Simulation summary

- clean Si(001)-2×1, band of the Si-B stretch of BH2 bonded to Si (mixed with the motion of the slab's own bonds; one mode per cell) at the reacting site after the step BH3(g) → BH2* + H* (at the two atoms of one dimer (bare Si and bare Si)), 2.4 nm² cell: r²SCAN+rVV10 (remark: not checked against measurements; this method's intensities are noisy on Si and Ge, and weak ones by twofold or more; the product may have lower forms) infrared intensity (per cell, field normal to the surface) 0.9 km/mol